Within r2SCAN with HSE06's shift, amorphous silicon aluminum boron oxynitride (Al/(Si+Al+B) = 0.22, B/(Si+Al+B) = 0.12, N/(N+O) = 0.42) (remark: a learned potential made the glass) is found to have a theoretical Tauc gap of 5.28 eV and a refractive index at 633 nm of 1.714. Within r2SCAN with HSE06's shift, a-Si0.65B0.23Al0.12O1.825 (remark: a learned potential made the glass) is found to have a theoretical Tauc gap of 7.65 eV and a refractive index at 633 nm of 1.485. a-Sn0.56Zn0.32Si0.12O1.68 was studied in r2SCAN+rVV10 (remark: a learned potential made the glass), where its density equals 5.790 g/cm³, its Young's modulus equals 111 GPa, its mean coordination of the cations equals 5.17, its mean bond length equals 2.010 Å and its formation energy equals -1.86 eV/atom. Within DFT (r2SCAN), amorphous lanthanum silicon oxynitride (Si/(La+Si) = 0.11, N/(N+O) = 0.42) (remark: a learned potential made the glass) is found to have a static dielectric constant of 27.0. Within r2SCAN with HSE06's shift, a-Ge0.31Se0.69 (remark: a learned potential made the glass; this method failed a lab check: Tauc gap, between like materials) is found to have a theoretical Tauc gap of 1.56 eV. a-Ge0.22Si0.14As0.19Te0.063S0.387 was studied in a learned potential, where its density equals 3.225 g/cm³, its number density equals 35.58 atoms/nm³ and its mean coordination equals 2.907. a-In0.48Ga0.39Sn0.13O1.56 was studied in DFT (r2SCAN) (remark: a learned potential made the glass), where its static dielectric constant equals 14.4. Within r2SCAN+rVV10, amorphous Si63B24Y13 oxynitride with 63% N (remark: a learned potential made the glass) is found to have a density of 3.038 g/cm³, a Young's modulus of 148 GPa, a mean coordination of the cations of 4.04, a mean bond length of 1.799 Å and a formation energy of -1.77 eV/atom.